| compound | symmetry | case | functional | typical nearest-neighbor distance d(Si–Si) [Å] | typical shortest Si–V distance for each Si atom [Å] | typical nearest-neighbor distance d(V–V) [Å] |
|---|---|---|---|---|---|---|
| V3Si | Pm-3n | randomly placed V atoms on Si sites, 6.2 per 100 lattice sites, or 25% of the Si sites | DFT-PBEsol | 4.00 | 2.59 | 2.32 |